| Formula | Symmetry | Case | Functional | Remark | Density of electronic states g(E) within roughly 0.2 eV on either side of the Fermi level [states/eV per atom] |
|---|---|---|---|---|---|
| BiSn4Te5 (110) surface | I4/m | 21.1 Å thick film | DFT-PBEsol | doubtful | 0.467 |